First-principles data

Calculations on dicobalt hexacarbonyl tert-butylacetylene adsorbed on a full inhibitor layer of aniline (bound by aniline → C6H6N* + ½ H2; 1.9 per nm²) on bare Ru(0001) (1.57 nm² cell) with transition-state theory on r2SCAN+rVV10 (remark: not checked against measurements; with estimated vibrations) yield an Arrhenius E_des for intact molecular desorption at 250 °C of 1.06 eV, a base-10 logarithm of the Arrhenius A factor for non-dissociative desorption in s⁻¹ at 250 °C of 18.9, a log10[k_des,mol (s⁻¹)] at 150 °C of 6.3, a log10[k_des,mol (s⁻¹)] at 250 °C of 8.7 and a log10[k_des,mol (s⁻¹)] at 350 °C of 10.3.

With transition-state theory on HSE06-D3(BJ)//r2SCAN+rVV10, we obtain for HfCl4 adsorbed on a full inhibitor layer of trichloro(propyl)silane (bound by Si(nPr)Cl3 + H* → SiC3H7Cl2* + HCl; 2.5 per nm²), less one molecule per cell, on amorphous HfO2 film surface with an areal OH density of 6.7/nm² (simulation cell cross-section 1.19 nm²) (remark: not checked against measurements; one patch of a glass that a learned potential made; with estimated vibrations) an Arrhenius E_des for intact molecular desorption at 250 °C of 2.14 eV, a log10[k_des,mol (s⁻¹)] at 150 °C of -7.1, a log10[k_des,mol (s⁻¹)] at 250 °C of -2.2 and a log10[k_des,mol (s⁻¹)] at 350 °C of 1.1.

Calculations on MoCl5 adsorbed on amorphous Al2O3 bearing 7.2 fluorine atoms per square nanometer (simulation cell cross-section 1.11 nm²) with transition-state theory on optB88-vdW//r2SCAN+rVV10 (remark: not checked against measurements; includes a rearrangement of the surface; one patch of a glass that a learned potential made; the adsorbed molecule has a nearly broken bond; the slab has a lower form) yield an Arrhenius E_des for intact molecular desorption at 250 °C of 1.51 eV, a log10[k_des,mol (s⁻¹)] at 150 °C of -0.2, a log10[k_des,mol (s⁻¹)] at 250 °C of 3.2, a log10[k_des,mol (s⁻¹)] at 350 °C of 5.5 and a log10[k_des,mol (s⁻¹)] at 450 °C of 7.2.

With transition-state theory on r2SCAN+rVV10, we obtain for trichloro(cyclopentadienyl)hafnium adsorbed on bare Co(0001) slab (simulation cell cross-section 0.84 nm²) an Arrhenius E_des for intact molecular desorption at 250 °C of 2.08 eV, a base-10 logarithm of the Arrhenius A factor for non-dissociative desorption in s⁻¹ at 250 °C of 18.2, a log10[k_des,mol (s⁻¹)] at 150 °C of -6.6, a log10[k_des,mol (s⁻¹)] at 250 °C of -1.8, a log10[k_des,mol (s⁻¹)] at 350 °C of 1.4 and a log10[k_des,mol (s⁻¹)] at 450 °C of 3.7.

Calculations on bis(ethylcyclopentadienyl)ruthenium adsorbed on a full inhibitor layer of benzoic acid (bound by PhCOOH + OH* → C7H5O2* + H2O; 3.4 per nm²) on amorphous SiO2 film surface with an areal OH density of 4.1/nm² (simulation cell cross-section 1.45 nm²) with transition-state theory on r2SCAN+rVV10 (remark: not checked against measurements; one patch of a glass that a learned potential made; the slab has a lower form; with estimated vibrations) yield an Arrhenius E_des for intact molecular desorption at 250 °C of 0.70 eV, a base-10 logarithm of the Arrhenius A factor for non-dissociative desorption in s⁻¹ at 250 °C of 18.2, a log10[k_des,mol (s⁻¹)] at 150 °C of 9.8, a log10[k_des,mol (s⁻¹)] at 250 °C of 11.5 and a log10[k_des,mol (s⁻¹)] at 350 °C of 12.5.

Calculations on trimethylindium adsorbed on a full inhibitor layer of aniline (bound by aniline → C6H6N* + ½ H2; 4.5 per nm²) on bare TiN(100) (1.78 nm² cell) with transition-state theory on optB88-vdW//r2SCAN+rVV10 (remark: not checked against measurements; with estimated vibrations) yield an Arrhenius E_des for intact molecular desorption at 250 °C of 0.50 eV, a log10[k_des,mol (s⁻¹)] at 150 °C of 10.3, a log10[k_des,mol (s⁻¹)] at 250 °C of 11.5 and a log10[k_des,mol (s⁻¹)] at 350 °C of 12.3.

Calculations on MoO2Cl2 adsorbed on a full inhibitor layer of acetylacetone (enol) (bound by Hacac + OH* → C5H7O2* + H2O; 2.8 per nm²), less one molecule per cell, on wurtzite CoO(0001) with 5.7 bridging OH per nm² (a model of cobalt's native oxide) (1.40 nm² cell) with transition-state theory on rev-vdW-DF2//r2SCAN+rVV10 (remark: not checked against measurements; this method nearly closes the oxide's gap; with estimated vibrations) yield an Arrhenius E_des for intact molecular desorption at 400 °C of 2.90 eV, a log10[k_des,mol (s⁻¹)] at 250 °C of -10.2, a log10[k_des,mol (s⁻¹)] at 400 °C of -4.0 and a log10[k_des,mol (s⁻¹)] at 550 °C of 0.0.

With transition-state theory on rev-vdW-DF2//r2SCAN+rVV10, we obtain for H2O adsorbed on a full inhibitor layer of 1-hexyne (bound by BuCCH → C6H9* + ½ H2; 5.4 per nm²) on bare W(110) slab (simulation cell cross-section 1.48 nm²) (remark: r2SCAN+rVV10 missed its lab check on layers' densities and losses) an Arrhenius E_des for intact molecular desorption at 250 °C of 0.23 eV, a log10[k_des,mol (s⁻¹)] at 150 °C of 12.1, a log10[k_des,mol (s⁻¹)] at 250 °C of 12.7 and a log10[k_des,mol (s⁻¹)] at 350 °C of 13.0.